β-Ga2O3:Ti (C2/m) with [Ti] = 1.6×10²¹ cm⁻³ (4.17% of the Ga sites), dopants: neutral and periodic, site neighbors: 6 O, lattice: undoped r2SCAN, site symmetry: m, SOC: off; r²SCAN (remark: not checked against measurements; dopant states pin the Fermi level, so the carrier count is an estimate); mean energy of the third-lowest majority-spin Ti d level in the conduction band (above the valence band edge) 6.54 eV; bottom of the third-lowest majority-spin Ti d level in the conduction band (above the valence band edge) 5.81 eV; top of the third-lowest majority-spin Ti d level in the conduction band (above the valence band edge) 7.31 eV; filling of the third-lowest majority-spin Ti d level in the conduction band 0.0 %; share on Ti of the third-lowest majority-spin Ti d level in the conduction band 36 %